DFT results

Mg4P6N12S (I-43m), (100) surface, ending in half a plane of P over 2 Mg, from the bulk band edges by DFT-r2SCAN → electron affinity 0.87 eV
cupromolybdite (Cu3Mo2O9), (101) facet, 2 O (out of 3 O) termination above Cu, 2 O (out of 3 O), Mo (out of MoO), O (out of MoO), O (out of 3 O), Mo, O (out of 3 O) and O by DFT-r2SCAN → outward shift δz of outer O atoms with respect to mid-slab -0.03 angstrom
perovskite CaTiO3 (Pnma), substitutional La impurity at the Ca site (La_Ca), under the most favorable growth conditions for the defect by r2SCAN with HSE06 band edges (remark: further charges may be stable; By its imaginary polar vibration the perfect crystal would distort at 0 K, and these numbers are for the undistorted form) → formation energy (E_F = E_g/2) -1.76 eV
CoxNi1−xSi (x = 0.25) (P2_13), random solid solution by DFT-r2SCAN → ⟨d_NN(Co–Co)⟩ 2.77 angstrom, ⟨d_NN(Co–Ni)⟩ 2.74 angstrom, ⟨d_NN(Co–Si)⟩ 2.35 angstrom, ⟨d_NN(Ni–Ni)⟩ 2.72 angstrom, ⟨d_NN(Ni–Si)⟩ 2.38 angstrom
zinc fluoride (ZnF2) (Pbcn), (001) facet, F termination above Zn, from the bulk band edges by DFT-r2SCAN → ionization potential 8.85 eV
Hf3ZrO8 (I-42m), (001) surface, ending in 2 O over 2 Hf, from the bulk band edges by DFT-HSE06 → ionization potential 9.06 eV
beta-Ga2O3 (C2/m), Li on Ga's site next to Li on Ga's site by DFT-r2SCAN → metastable trap level E_t − E_v (-/2-) 1.18 eV, metastable trap level E_t − E_v (2-/3-) 1.43 eV
Ti3NiAl2N (Fd-3m), (100) surface, ending in Ti over 2 Al by DFT-r2SCAN → electron work function 4.13 eV
Ca5Mg4Rh4 (I4/m), (100) surface, ending in half a plane of Ca over Rh by DFT-r2SCAN → surface energy 0.91 J/m^2
pyrite-type MgTe2, interstitial H atom (H_i) by DFT-HSE06 → trap level E_t − E_v (+/-) 0.80 eV, trap depth E_c − E_t (+/-) 1.02 eV
murchisite (Cr5S6) (P-31c), neutral Cr vacancy, site 2a at 0 0 0.25, Cr-rich by DFT-r2SCAN → formation energy 0.30 eV
HfO2 (Pca21), (100) surface, ending in O over O and Hf by DFT-r2SCAN → position of filled surface states above the valence band edge 0.40 eV, E_CBM − E_SS (lowest unoccupied surface state) 0.26 eV, mean in-plane tensile surface stress 2.0 N/m